Computed values

Formula; Symmetry; System; Method; Remark; Result
Ba2CdO3; No. 71; -; HSE06; -; "calculated min. direct gap 1.824 eV; harmonic mean of the directional hole effective masses 1.208 m_0"
GaBiO4; No. 65; -; mBJ; -; electron effective mass m* 0.19 m_0
CaMg2Pd3; No. 123; on the lattice of CaMg2Ag3; PBEsol; -; lowest ω_opt(Γ) (< 0 if imaginary) 59.69 cm^-1
HfZrLiZn; No. 99; -; PBEsol; -; "direction-averaged resistivity scaling figure of merit (ρ0λ) 11.90 10⁻¹⁶ Ω m²; ρλ perpendicular to the c-axis 12.20 10⁻¹⁶ Ω m²; product of resistivity and electron mean free path along the c direction 11.36 10⁻¹⁶ Ω m²; Hill-averaged Poisson ratio 0.340; longitudinal sound speed in the polycrystalline material 4.006 km s⁻¹; vt (polycrystal) 1.971 km s⁻¹"
LaCoBN; No. 129; -; MACE-MPA-0 (machine-learned potential); -; bulk modulus K 144 GPa
AgGaSe2O8; C2/m; -; r2SCAN+D3(BJ)-ATM; -; calculated Eg 1.89 eV
H4PbNCl3; No. 146; +1.12% shear strain between [1-100] and [0001]; LMBJ; -; calculated Eg 3.91 eV
K2PtF4; No. 123; -; PBEsol; -; formation enthalpy -2.08 eV atom⁻¹
CaIn3; No. 221; -; HSE06; doubtful: it includes the strain energy of another functional's geometry; formation enthalpy -0.33 eV atom⁻¹
Pt3S4Se2; No. 156; -; r2SCAN; doubtful: it includes the strain energy of another functional's geometry; formation enthalpy -0.45 eV atom⁻¹
dicalcium stannate (Ca2SnO4); No. 55; -1.5% biaxial strain in the (001) plane; HSE06+BSE; -; RI at 589 nm (incl. excitons) 2.034
Ta2GeP; No. 7; -; r2SCAN; -; V/N 16.7 Å³ per atom
Ga3N2Sb; No. 8; -; SevenNet-0 (machine-learned potential); doubtful: it relaxed to a cell whose proportions differ from the given one's by over 8%; formation enthalpy -0.05 eV atom⁻¹
NbGaF6; No. 149; +0.8% biaxial strain in the (0001) plane; PBEsol; -; "orientationally averaged electronic relative permittivity εr,∞ 2.503; static refractive index n(0) averaged over directions 1.582; optical birefringence (extraordinary minus ordinary) 0.053"
Sn6SiC; No. 156; -; r2SCAN; -; lowest ω_opt(Γ) (< 0 if imaginary) 28.75 cm^-1
ordered Si0.5Ge0.1Sn0.4; No. 160; at 1 GPa; r2SCAN; -; D(E) averaged from about 0.2 eV below to about 0.2 eV above EF 0.021 states/eV per atom
AlBAs2; No. 115; +0.75% biaxial strain in the (001) plane; RS-DDH; -; calculated Eg 1.16 eV
MgTaIr2; No. 123; -; PBEsol; -; Debye characteristic temperature from elastic data 314.1 K
Sn2PbSSeTe; No. 107; -; HSE06; -; "unit cell dimension a 4.334 Å; cell parameter along the c axis 18.58 Å; mass density 6.502 g/cm3; mean nearest-neighbor separation 2.848 Å; average distance from Pb to its 6 nearest neighbors 3.097 Å; average distance from Sn to its 6 nearest neighbors 3.079 Å"
Sc3ZnAl2; No. 123; -3% biaxial strain in the (110) plane; PBEsol; -; V/N 17.7 Å³ per atom
Zr2InZn6; P6/mmm; -; PBEsol; -; V/N 16.9 Å³ per atom
LaY3; No. 187; -; PBEsol; without LO-TO splitting; highest Γ-point phonon frequency 133 cm^-1
LiKHgTe; No. 216; -; MS-B86bl; -; V/N 31.1 Å³ per atom
SrPtAl2Si; No. 107; -; PET-OMAD-S (machine-learned potential); -; V/N 19.3 Å³ per atom